InGaZnO₄ in a low-density amorphous state at 5.24 g/cm³, Ga atom (neighbours O at 1.84, 1.85 and 1.95 Å; H at 1.57 Å; nearest metal Ga at 3.10 Å; 1.57 Å from the defect) at an O vacancy holding one H (charge +1; as H on metal; the missing O was bonded to 2 Ga and 1 Zn; nearest metals Ga at 1.9 Å, Zn at 2.7 Å, Ga at 3.1 Å, Zn at 3.2 Å and Ga at 3.3 Å) by HSE06 ΔSCF on r2SCAN geometries (remark: not checked against measurements; a learned potential made the glass; without the cell's charged background, about 0.2 eV higher per unit of positive charge) => Ga 2p core-level shift (CLS) from the mean Ga binding energy in the pristine film -0.36 eV